Computed values

| Compound | Symmetry | Case | Theory | Result |
|---|---|---|---|---|
| IrSe₂ | Pnma | iridium-193 Mössbauer spectra | r2SCAN | quadrupole splitting (QS) at the Ir site 1.87 mm/s; V_zz at the Ir nucleus 11.3 ×10²¹ V/m²; asymmetry parameter of the electric field gradient at Ir 0.68 |
| CsAuSiS₃ | C2/m | gold-197 Mössbauer spectra | r2SCAN+rVV10 | quadrupole splitting (QS) at the Au site -6.15 mm/s; V_zz at the Au nucleus -57.9 ×10²¹ V/m²; asymmetry parameter of the electric field gradient at Au 0.01 |
| Cu₁₄AuAl | Amm2 | gold-197 Mössbauer spectra | r2SCAN | quadrupole splitting (QS) at the Au site -0.77 mm/s; V_zz at the Au nucleus -6.93 ×10²¹ V/m²; asymmetry parameter of the electric field gradient at Au 0.53 |
| La3Au2 | I4/mmm | 197Au Mössbauer spectrum | r2SCAN | quadrupole splitting (QS) at the Au site -0.54 mm/s; V_zz at the Au nucleus -5.09 ×10²¹ V/m²; asymmetry parameter of the electric field gradient at Au 0.00 |
| Mn₄AuGaC₂ | P-6m2 | gold-197 Mössbauer spectra | r2SCAN | quadrupole splitting (QS) at the Au site -1.84 mm/s; V_zz at the Au nucleus -17.3 ×10²¹ V/m²; asymmetry parameter of the electric field gradient at Au 0.00 |
| RhIr | R-3m | iridium-193 Mössbauer spectra | r2SCAN | quadrupole splitting (QS) at the Ir site 0.50 mm/s; V_zz at the Ir nucleus 3.22 ×10²¹ V/m²; asymmetry parameter of the electric field gradient at Ir 0.00 |
| La₃IrIn₃Ge₂ | P-62m | iridium-193 Mössbauer spectra | r2SCAN | quadrupole splitting (QS) at the Ir site 1.09 mm/s; V_zz at the Ir nucleus 7.08 ×10²¹ V/m²; asymmetry parameter of the electric field gradient at Ir 0.00 |
| BaCaAu₂Ge₂ | P-3m1 | gold-197 Mössbauer spectra | r2SCAN | quadrupole splitting (QS) at the Au site 2.95 mm/s; V_zz at the Au nucleus 27.8 ×10²¹ V/m²; asymmetry parameter of the electric field gradient at Au 0.00 |
| SrIr | P6₃/mmc | iridium-193 Mössbauer spectra | r2SCAN | quadrupole splitting (QS) at the Ir site 3.33 mm/s; V_zz at the Ir nucleus 21.6 ×10²¹ V/m²; asymmetry parameter of the electric field gradient at Ir 0.00 |
| BaAuSbSe₃ | P2₁/m | gold-197 Mössbauer spectra | r2SCAN+rVV10 | quadrupole splitting (QS) at the Au site -0.97 mm/s; V_zz at the Au nucleus -8.58 ×10²¹ V/m²; asymmetry parameter of the electric field gradient at Au 0.62 |
| AuSn2Te | R3m | 197Au Mössbauer spectrum | r2SCAN+rVV10 | quadrupole splitting (QS) at the Au site -0.79 mm/s; V_zz at the Au nucleus -7.46 ×10²¹ V/m²; asymmetry parameter of the electric field gradient at Au 0.00 |
| SrLa₂YIr | P4/mmm | iridium-193 Mössbauer spectra | r2SCAN | quadrupole splitting (QS) at the Ir site -4.26 mm/s; V_zz at the Ir nucleus -27.6 ×10²¹ V/m²; asymmetry parameter of the electric field gradient at Ir 0.00 |
| Ba₂NiAu | Amm2 | gold-197 Mössbauer spectra | r2SCAN | quadrupole splitting (QS) at the Au site 2.43 mm/s; V_zz at the Au nucleus 20.4 ×10²¹ V/m²; asymmetry parameter of the electric field gradient at Au 0.88 |
| Ba₄AuGa | C2/c | gold-197 Mössbauer spectra | r2SCAN | quadrupole splitting (QS) at the Au site 2.32 mm/s; V_zz at the Au nucleus 19.3 ×10²¹ V/m²; asymmetry parameter of the electric field gradient at Au 0.93 |
| MnIrCuGa | F-43m | 193Ir Mössbauer spectrum | r2SCAN | quadrupole splitting (QS) at the Ir site 0.20 mm/s; V_zz at the Ir nucleus 1.32 ×10²¹ V/m²; asymmetry parameter of the electric field gradient at Ir 0.00 |
| La₂Ir₄AuGe₃ | P-4m2 | gold-197 Mössbauer spectra | r2SCAN | quadrupole splitting (QS) at the Au site -0.32 mm/s; V_zz at the Au nucleus -3.03 ×10²¹ V/m²; asymmetry parameter of the electric field gradient at Au 0.00 |
| HfCoIrGa | F-43m | iridium-193 Mössbauer spectra | r2SCAN | quadrupole splitting (QS) at the Ir site -0.13 mm/s; V_zz at the Ir nucleus -0.82 ×10²¹ V/m²; asymmetry parameter of the electric field gradient at Ir 0.00 |
| RhIrZn₆ | Pmm2 | iridium-193 Mössbauer spectra | r2SCAN | quadrupole splitting (QS) at the Ir site -0.81 mm/s; V_zz at the Ir nucleus -5.28 ×10²¹ V/m²; asymmetry parameter of the electric field gradient at Ir 0.07 |
| BaIr₆Ga₁₂ | R-3m | iridium-193 Mössbauer spectra | r2SCAN | quadrupole splitting (QS) at the Ir site -1.61 mm/s; V_zz at the Ir nucleus -9.40 ×10²¹ V/m²; asymmetry parameter of the electric field gradient at Ir 0.84 |
| Ac₂Pd₂Au | Cmmm | gold-197 Mössbauer spectra | r2SCAN | quadrupole splitting (QS) at the Au site -3.08 mm/s; V_zz at the Au nucleus -29.0 ×10²¹ V/m²; asymmetry parameter of the electric field gradient at Au 0.06 |
| ScAu₂Si | Cmcm | gold-197 Mössbauer spectra | r2SCAN | quadrupole splitting (QS) at the Au site 0.99 mm/s; V_zz at the Au nucleus 8.43 ×10²¹ V/m²; asymmetry parameter of the electric field gradient at Au 0.81 |
| ScIrSn2 | Cmcm | 193Ir Mössbauer spectrum | r2SCAN | quadrupole splitting (QS) at the Ir site 1.98 mm/s; V_zz at the Ir nucleus 12.6 ×10²¹ V/m²; asymmetry parameter of the electric field gradient at Ir 0.35 |
| Y₆IrSb₂ | P-62m | iridium-193 Mössbauer spectra | r2SCAN+rVV10 | quadrupole splitting (QS) at the Ir site 3.44 mm/s; V_zz at the Ir nucleus 22.3 ×10²¹ V/m²; asymmetry parameter of the electric field gradient at Ir 0.00 |
| Ba₃Au₄In₄ | I-43m | gold-197 Mössbauer spectra | r2SCAN | quadrupole splitting (QS) at the Au site -0.95 mm/s; V_zz at the Au nucleus -8.98 ×10²¹ V/m²; asymmetry parameter of the electric field gradient at Au 0.00 |